Relaxed structures from a DFT study of B on Ga's site at the perfect screw dislocation in GaAs (F-43m)

They can include metastable forms and reference structures, such as a clean host or a free molecule. Learned potentials proposed many of the starting structures, and made any amorphous part.

The defect in the dipole's cell (As288BGa287), relaxed in r2SCAN:
576
Lattice="21.2493 -19.6576 2.0034 20.655 19.6576 -2.0062 0 0 16.0337" pbc="T T T"
Ga 30.113 10.222 -0.981
As 13.844 9.352 -0.75
As 27.788 9.438 -0.767
Ga 13.839 6.897 -0.683
As 25.468 6.189 -0.585
Ga 16.157 10.185 -0.596
Ga 23.125 10.262 -0.576
As 16.156 12.639 -0.551
Ga 25.433 13.553 -0.597
As 18.51 6.127 -0.513
Ga 20.819 6.969 -0.501
As 20.811 9.423 -0.534
As 23.116 12.718 -0.507
Ga 18.463 13.48 -0.465
Ga 18.537 3.675 -0.375
As 18.44 15.934 -0.311
Ga 20.738 16.787 -0.286
Ga 40.71 0.404 0.03
As 20.651 19.237 -0.024
Ga 33.672 0.358 0.102
Ga 5.786 0.482 0.113
As 31.364 -0.484 0.296
As 25.758 -3.586 0.369
Ga 14.124 -2.956 0.376
Ga 28.092 -2.718 0.445
As 5.688 2.923 0.384
Ga 35.999 3.632 0.444
As 33.689 2.79 0.626
Ga 8.003 3.698 0.617
As 11.855 -3.886 0.689
As 8.01 6.165 0.729
As 30.424 -6.927 0.83
Ga 11.814 -6.302 0.768
Ga 31.302 6.919 0.878
As 10.34 9.405 0.977
As 31.294 9.383 0.968
As 9.464 -6.979 1.115
Ga 10.331 6.944 1.057
Ga 32.743 -6.143 1.212
Ga 28.926 3.705 1.197
As 28.972 6.154 1.165
Ga 12.673 10.169 1.215
As 32.727 -3.675 1.288
As 12.726 2.786 1.324
Ga 26.621 10.269 1.274
As 15.017 6.093 1.367
Ga 24.299 7 1.429
As 17.325 9.381 1.425
As 24.298 9.455 1.411
As 26.62 12.732 1.357
Ga 14.99 13.447 1.447
Ga 7.041 -2.771 1.528
As 26.629 2.935 1.543
Ga 15.029 3.636 1.511
As 21.988 6.161 1.511
Ga 17.331 6.926 1.469
Ga 19.637 10.22 1.473
As 19.627 12.674 1.532
Ga 21.935 13.517 1.524
As 4.741 -3.644 1.586
Ga 35.042 -2.919 1.628
Ga 22.006 3.708 1.638
As 10.712 -0.569 1.657
As 19.707 2.854 1.664
As 21.9 15.969 1.688
Ga 26.708 0.502 1.806
As 24.432 -0.384 1.931
Ga 12.945 0.37 1.911
Ga 19.797 0.407 1.948
As 17.505 -0.45 2.011
As 34.961 -0.469 2.004
Ga 2.276 0.438 2.008
As 6.955 -0.335 2.097
Ga 37.261 0.377 2.056
As 20.003 -16.803 2.298
Ga 22.307 -15.951 2.31
As 22.217 -3.677 2.274
Ga 17.572 -2.902 2.264
Ga 24.523 -2.828 2.304
As 22.286 -13.495 2.443
As 19.935 -6.978 2.434
Ga 22.248 -6.133 2.435
As 15.271 -3.754 2.397
As 37.181 2.822 2.399
Ga 4.533 3.732 2.406
Ga 17.634 -12.733 2.492
Ga 24.598 -12.657 2.514
As 17.628 -10.277 2.54
As 24.6 -10.196 2.542
Ga 19.942 -9.435 2.487
Ga 15.281 -6.21 2.533
As 15.318 -13.569 2.595
As 26.924 -6.891 2.596
As 29.288 -3.615 2.602
Ga 10.612 -2.917 2.609
Ga 26.913 -9.351 2.671
As 9.174 3.012 2.719
Ga 32.531 3.642 2.728
Ga 12.967 -9.491 2.751
As 12.971 -7.038 2.767
Ga 29.258 -6.093 2.777
As 32.479 6.102 2.834
Ga 30.119 10.232 3.023
Ga 9.073 0.607 3.067
As 11.523 6.109 3.131
As 33.932 -7.041 3.214
Ga 8.292 -6.105 3.183
As 30.155 2.993 3.178
Ga 11.523 3.643 3.224
Ga 27.795 6.971 3.22
As 27.795 9.434 3.237
Ga 31.596 -2.968 3.347
Ga 13.843 6.914 3.333
As 13.837 9.371 3.27
As 8.316 -3.634 3.361
As 25.469 6.19 3.424
Ga 16.156 10.188 3.416
Ga 23.12 10.256 3.433
Ga 25.428 13.544 3.404
As 18.501 6.117 3.497
Ga 20.812 6.962 3.508
As 20.806 9.417 3.476
As 16.151 12.642 3.463
As 23.112 12.71 3.501
Ga 18.46 13.483 3.548
As 36.235 -3.758 3.601
Ga 29.946 0.658 3.607
As 16.214 2.815 3.577
Ga 18.525 3.662 3.635
Ga 25.465 3.743 3.558
Ga 38.532 -2.905 3.72
Ga 3.545 -2.835 3.652
As 23.173 2.892 3.66
As 18.433 15.937 3.708
Ga 20.731 16.791 3.731
As 27.814 -0.395 3.89
Ga 23.262 0.444 3.91
As 38.48 -0.454 3.993
As 3.383 -0.395 3.996
As 20.979 -0.42 3.962
Ga 16.264 0.375 3.955
Ga 40.763 0.403 4.026
As 20.645 19.239 4.017
As 13.937 -0.482 4.061
Ga 5.65 0.439 4.077
Ga 33.964 0.391 4.115
Ga 21.042 -2.868 4.245
As 23.479 -16.77 4.29
Ga 18.834 -15.992 4.338
As 18.742 -3.723 4.281
Ga 18.767 -6.177 4.432
As 25.695 -3.644 4.382
Ga 14.079 -2.927 4.382
As 31.768 -0.648 4.436
As 5.708 2.908 4.395
As 18.807 -13.536 4.475
As 25.763 -13.471 4.525
Ga 21.119 -12.694 4.457
As 21.109 -10.237 4.494
Ga 23.424 -9.398 4.529
As 16.458 -7.02 4.523
As 23.415 -6.94 4.467
Ga 28.02 -2.848 4.479
Ga 36.005 3.639 4.466
Ga 14.153 -12.761 4.645
Ga 16.462 -9.474 4.561
Ga 25.731 -6.105 4.558
Ga 28.076 -12.651 4.694
As 14.149 -10.31 4.71
As 28.079 -10.198 4.699
As 11.746 -3.667 4.674
As 33.694 2.797 4.653
Ga 7.996 3.834 4.678
As 30.421 -6.97 4.849
Ga 11.762 -6.154 4.767
As 7.987 6.256 4.753
Ga 30.407 -9.425 4.931
Ga 31.296 6.939 4.9
As 10.341 9.412 4.992
As 31.293 9.398 4.977
As 9.455 -6.959 5.127
Ga 10.334 6.956 5.066
Ga 32.776 -6.313 5.213
As 28.966 6.168 5.2
As 32.82 -3.898 5.296
Ga 28.937 3.717 5.307
Ga 12.671 10.174 5.255
Ga 26.612 10.271 5.274
As 12.719 2.737 5.364
As 15.01 6.081 5.382
Ga 24.296 6.997 5.441
As 17.322 9.379 5.437
As 24.295 9.45 5.418
As 26.607 12.726 5.363
Ga 7.059 -2.811 5.503
Ga 15.026 3.615 5.532
As 21.986 6.158 5.517
Ga 17.326 6.92 5.481
Ga 19.636 10.22 5.483
As 19.628 12.677 5.543
Ga 14.986 13.442 5.468
Ga 21.939 13.521 5.532
As 4.745 -3.659 5.589
Ga 35.088 -2.962 5.622
As 26.63 2.915 5.556
Ga 22.005 3.705 5.65
Ga 9.036 0.556 5.675
As 19.705 2.853 5.669
As 21.907 15.976 5.698
Ga 19.79 0.404 5.918
Ga 26.654 0.475 5.873
As 17.505 -0.458 5.954
As 35.151 -0.512 6.001
As 6.827 -0.39 6.03
As 24.379 -0.392 5.961
Ga 12.852 0.331 6.127
Ga 2.281 0.437 6.062
Ga 37.392 0.373 6.057
As 20.012 -16.806 6.306
Ga 22.313 -15.959 6.316
As 22.201 -3.685 6.289
Ga 17.564 -2.906 6.258
Ga 24.502 -2.834 6.328
As 19.928 -6.981 6.449
Ga 22.239 -6.141 6.449
As 15.265 -3.759 6.376
As 37.2 2.811 6.404
Ga 4.53 3.729 6.391
As 22.289 -13.503 6.451
Ga 17.638 -12.73 6.505
Ga 24.6 -12.663 6.525
Ga 19.94 -9.437 6.5
Ga 15.281 -6.213 6.528
As 15.324 -13.563 6.615
As 17.627 -10.274 6.554
As 24.59 -10.209 6.55
As 26.901 -6.934 6.602
As 29.234 -3.676 6.602
Ga 12.966 -9.481 6.73
Ga 26.909 -9.39 6.677
As 12.963 -7.027 6.716
As 9.169 2.872 6.653
Ga 29.226 -6.134 6.782
Ga 10.612 -3.017 6.822
Ga 32.44 3.638 6.779
As 32.466 6.103 6.845
As 31.672 -0.632 6.971
Ga 30.112 10.232 7.037
As 10.697 -0.59 7.079
As 11.507 6.108 7.138
Ga 8.273 -6.114 7.201
Ga 31.581 -3.061 7.19
Ga 11.479 3.644 7.201
Ga 27.771 7.015 7.226
As 27.782 9.46 7.243
As 33.922 -7.039 7.281
As 30.116 2.875 7.255
Ga 13.836 6.903 7.346
As 13.836 9.361 7.291
As 8.275 -3.656 7.399
As 25.464 6.183 7.431
Ga 16.153 10.187 7.43
Ga 23.127 10.263 7.441
Ga 25.437 13.548 7.418
As 18.512 6.125 7.506
Ga 20.822 6.967 7.518
As 20.813 9.421 7.484
As 16.146 12.642 7.482
As 23.118 12.718 7.51
As 36.223 -3.766 7.635
As 16.241 2.818 7.593
Ga 18.539 3.673 7.645
Ga 25.473 3.731 7.575
Ga 18.455 13.482 7.56
Ga 38.517 -2.909 7.741
Ga 3.557 -2.828 7.658
As 23.169 2.889 7.67
As 18.424 15.935 7.724
Ga 20.724 16.787 7.741
As 27.752 -0.409 7.903
Ga 33.818 0.307 7.929
Ga 23.199 0.44 7.926
As 14.193 -0.503 8.049
As 3.478 -0.384 8.022
As 20.914 -0.421 7.975
Ga 16.436 0.382 7.959
As 20.634 19.234 8.024
As 38.454 -0.464 8.057
Ga 40.73 0.399 8.063
Ga 5.783 0.482 8.137
Ga 29.946 0.573 8.232
As 23.475 -16.769 8.306
Ga 18.842 -15.989 8.347
As 18.72 -3.721 8.289
Ga 21.019 -2.869 8.254
Ga 18.753 -6.176 8.442
As 25.682 -3.663 8.385
Ga 14.127 -2.953 8.393
As 5.687 2.924 8.405
As 18.812 -13.537 8.484
As 25.764 -13.472 8.539
Ga 21.121 -12.697 8.464
As 21.109 -10.243 8.503
Ga 23.421 -9.405 8.54
As 16.442 -7.014 8.534
As 23.407 -6.951 8.477
Ga 27.992 -2.828 8.48
Ga 35.974 3.604 8.458
Ga 16.451 -9.471 8.572
Ga 25.72 -6.116 8.564
As 33.665 2.73 8.625
Ga 8.003 3.701 8.637
Ga 14.137 -12.746 8.656
Ga 28.071 -12.632 8.741
As 14.129 -10.283 8.718
As 28.076 -10.184 8.728
As 11.858 -3.882 8.706
Ga 11.816 -6.297 8.786
As 8.01 6.168 8.75
Ga 30.409 -9.414 8.947
As 30.405 -6.955 8.859
Ga 31.293 6.954 8.911
As 10.335 9.413 9.004
As 31.297 9.411 8.991
As 9.465 -6.971 9.13
Ga 10.33 6.95 9.08
Ga 32.719 -6.173 9.228
As 28.946 6.247 9.2
As 32.71 -3.713 9.308
As 12.727 2.787 9.343
Ga 28.951 3.825 9.255
Ga 12.657 10.211 9.251
Ga 26.622 10.271 9.298
As 15.019 6.094 9.389
Ga 24.302 7.004 9.446
As 17.326 9.382 9.446
As 24.299 9.456 9.427
As 26.623 12.733 9.376
Ga 7.042 -2.772 9.545
Ga 15.031 3.636 9.531
As 21.992 6.158 9.529
Ga 17.333 6.927 9.488
Ga 19.639 10.221 9.491
Ga 14.967 13.472 9.472
Ga 21.936 13.516 9.541
As 4.743 -3.648 9.604
Ga 35.027 -2.93 9.623
As 26.66 2.903 9.551
As 19.626 12.674 9.551
As 10.715 -0.568 9.674
As 19.709 2.852 9.685
Ga 22.009 3.703 9.662
As 21.898 15.967 9.707
Ga 12.95 0.371 9.928
Ga 26.598 0.433 9.867
As 17.506 -0.451 10.035
As 34.881 -0.498 9.987
As 24.331 -0.397 9.964
Ga 2.264 0.435 10.041
Ga 19.797 0.406 9.98
As 6.958 -0.335 10.116
Ga 37.195 0.358 10.057
As 20.006 -16.807 10.321
Ga 22.309 -15.954 10.331
As 22.19 -3.692 10.291
Ga 17.574 -2.903 10.286
Ga 24.487 -2.836 10.324
As 15.273 -3.751 10.416
As 37.158 2.804 10.413
Ga 4.532 3.734 10.427
As 22.284 -13.499 10.463
Ga 17.627 -12.745 10.51
Ga 24.595 -12.661 10.534
Ga 19.935 -9.445 10.506
As 19.923 -6.989 10.454
Ga 22.232 -6.145 10.455
As 15.311 -13.587 10.609
As 17.621 -10.286 10.558
As 24.592 -10.204 10.561
As 26.907 -6.906 10.612
Ga 15.285 -6.205 10.553
As 29.26 -3.622 10.583
Ga 10.616 -2.915 10.626
Ga 26.905 -9.359 10.692
Ga 30.125 0.558 10.74
As 9.176 3.014 10.737
Ga 12.972 -9.477 10.773
As 12.974 -7.027 10.787
Ga 29.23 -6.079 10.788
Ga 32.47 3.638 10.755
As 32.482 6.101 10.841
Ga 30.119 10.24 11.05
Ga 9.077 0.608 11.083
As 11.524 6.113 11.15
Ga 8.294 -6.104 11.201
As 30.131 2.966 11.183
Ga 11.524 3.645 11.242
As 33.895 -6.986 11.27
Ga 31.558 -2.792 11.27
Ga 13.842 6.924 11.349
Ga 27.79 6.993 11.266
As 13.835 9.385 11.287
As 27.792 9.451 11.274
As 8.319 -3.633 11.378
As 25.469 6.194 11.44
Ga 16.153 10.2 11.432
Ga 25.432 13.541 11.423
Ga 25.48 3.744 11.528
As 18.505 6.115 11.514
Ga 20.816 6.961 11.524
As 20.81 9.415 11.491
Ga 23.123 10.255 11.45
As 16.143 12.655 11.478
As 23.116 12.709 11.516
As 36.18 -3.734 11.642
As 16.218 2.812 11.594
Ga 18.454 13.49 11.563
Ga 38.484 -2.899 11.746
Ga 3.544 -2.839 11.67
As 23.184 2.891 11.68
Ga 18.527 3.66 11.654
As 18.419 15.944 11.72
Ga 20.72 16.792 11.745
As 27.936 -0.296 11.811
As 38.379 -0.452 12.039
As 3.385 -0.398 12.017
As 20.977 -0.418 12.005
Ga 16.267 0.373 11.978
Ga 23.259 0.443 11.964
As 20.627 19.24 12.026
As 13.939 -0.482 12.082
Ga 33.691 0.257 12.097
Ga 5.652 0.439 12.096
Ga 40.69 0.397 12.059
As 23.477 -16.771 12.313
As 18.744 -3.724 12.304
Ga 21.044 -2.868 12.271
As 31.469 -0.621 12.309
Ga 18.814 -16.003 12.353
As 25.695 -3.628 12.38
Ga 14.082 -2.927 12.402
Ga 27.987 -2.72 12.399
As 5.71 2.909 12.413
As 18.799 -13.545 12.494
As 25.764 -13.468 12.545
Ga 21.112 -12.698 12.476
As 21.107 -10.24 12.513
Ga 23.422 -9.395 12.547
As 16.459 -7.021 12.542
As 23.415 -6.936 12.485
Ga 18.768 -6.178 12.453
Ga 35.959 3.608 12.478
Ga 16.462 -9.476 12.58
Ga 25.73 -6.086 12.568
As 33.661 2.722 12.632
Ga 14.149 -12.763 12.657
Ga 28.077 -12.641 12.715
As 14.151 -10.311 12.726
As 28.082 -10.185 12.72
As 11.748 -3.664 12.693
Ga 7.998 3.838 12.695
Ga 11.764 -6.15 12.788
As 7.99 6.261 12.77
As 30.415 -6.93 12.861
Ga 31.295 6.924 12.911
Ga 30.406 -9.39 12.951
As 10.342 9.427 13.004
As 31.294 9.386 12.996
As 9.456 -6.953 13.149
Ga 10.335 6.968 13.081
As 28.978 6.13 13.225
Ga 32.735 -6.159 13.264
As 32.71 -3.714 13.344
Ga 28.953 3.658 13.262
Ga 12.667 10.205 13.263
Ga 26.613 10.273 13.306
As 12.72 2.736 13.38
As 15.013 6.077 13.39
As 17.325 9.379 13.446
As 24.295 9.45 13.437
As 26.607 12.728 13.389
Ga 7.062 -2.813 13.519
As 26.631 2.942 13.549
Ga 15.027 3.612 13.545
As 21.987 6.16 13.536
Ga 17.327 6.921 13.493
Ga 24.297 6.997 13.454
Ga 19.638 10.221 13.496
Ga 14.981 13.466 13.482
Ga 21.942 13.52 13.545
As 4.749 -3.662 13.604
As 19.631 12.677 13.552
Ga 35.007 -2.916 13.671
Ga 9.039 0.556 13.689
As 19.709 2.853 13.688
Ga 22.009 3.707 13.659
As 21.91 15.976 13.705
Ga 26.783 0.513 13.797
As 17.507 -0.459 13.981
As 6.832 -0.391 14.044
As 24.482 -0.368 13.984
Ga 19.791 0.404 13.952
As 34.919 -0.476 14.077
Ga 12.85 0.33 14.144
Ga 2.269 0.438 14.073
Ga 37.215 0.358 14.106
As 19.994 -16.809 14.324
Ga 22.301 -15.961 14.333
As 22.227 -3.671 14.31
Ga 17.566 -2.907 14.279
Ga 24.534 -2.809 14.337
As 15.266 -3.761 14.397
As 37.172 2.81 14.42
Ga 4.529 3.732 14.406
As 22.287 -13.502 14.469
Ga 17.624 -12.741 14.522
Ga 24.599 -12.655 14.542
Ga 19.94 -9.436 14.519
As 19.937 -6.978 14.468
Ga 15.281 -6.216 14.547
Ga 22.25 -6.128 14.468
As 15.309 -13.587 14.626
As 17.625 -10.282 14.572
As 24.597 -10.197 14.567
As 26.917 -6.9 14.614
As 29.217 -3.596 14.558
Ga 12.965 -9.488 14.746
Ga 26.915 -9.364 14.694
As 12.964 -7.032 14.734
As 9.17 2.871 14.668
Ga 32.455 3.54 14.741
Ga 29.237 -6.066 14.792
Ga 10.611 -3.017 14.84
As 32.444 6.032 14.849
As 10.696 -0.591 15.097
As 11.509 6.107 15.149
Ga 8.272 -6.114 15.222
As 30.107 2.674 15.241
Ga 11.479 3.644 15.215
Ga 27.789 6.986 15.239
As 33.916 -7 15.283
Ga 31.46 -2.78 15.274
As 8.274 -3.656 15.418
As 36.209 -3.741 15.647
As 16.24 2.818 15.608
Ga 25.466 3.741 15.559
Ga 3.56 -2.828 15.669
B 29.895 0.673 15.701
As 23.172 2.891 15.684
Ga 38.506 -2.902 15.756
As 28.049 -0.222 15.876
Ga 23.256 0.442 15.931
As 3.482 -0.383 16.025
As 20.955 -0.414 15.995
Ga 16.428 0.382 15.976
As 14.188 -0.505 16.066
As 38.423 -0.454 16.051
As 23.472 -16.767 16.32
As 18.731 -3.718 16.308
Ga 21.035 -2.863 16.27
Ga 18.822 -15.995 16.362
As 18.808 -13.537 16.5
Ga 21.12 -12.691 16.48
As 21.12 -10.231 16.519
As 23.442 -6.917 16.494
Ga 18.756 -6.176 16.459
As 25.767 -13.468 16.554
Ga 16.443 -9.482 16.587
Ga 23.436 -9.381 16.556
As 16.442 -7.021 16.55
Ga 25.764 -6.062 16.577
Ga 14.118 -12.78 16.666
As 14.119 -10.308 16.732
As 28.083 -10.172 16.741
Ga 28.074 -12.623 16.755
Ga 30.415 -9.393 16.958
